VCrP [P-62m]; DFT (PBEsol); compression modulus 249 GPa
hexagonal Sc6BaSe9 [P-62m, #189]; r2SCAN meta-GGA; surface energy for the energetically favored orientation and termination 0.30 J/m2; Φ (lowest-energy face, lowest-energy termination) 4.99 eV